wolframite InTaO4 (P2/c) / GW (G₀W₀@r2SCAN) / calculated E_gap 5.71 eV